Computed values

* hydroxylated α-cristobalite SiO<sub>2</sub>(101) with 4.9 single silanols per nm², reaction O-SbBr2* + H2O → O-SbBr(OH)* + HBr (co-reactant's ligand exchange; following O-H* + SbBr3 → O-SbBr2* + HBr; the grafted Sb is bonded to one O of the surface), slab model with a 1.63 nm² lateral cell: r²SCAN+rVV10 zero-point vibrational contribution to the activation energy out of the adsorbed precursor state -0.13 eV, ZPE contribution to the saddle-point energy relative to the separated reactants -0.01 eV, ZPE(adsorbed state before reaction) − ZPE(separated reactants) 0.13 eV, ZPE correction to the reaction energy, separated reactants → separated products -0.04 eV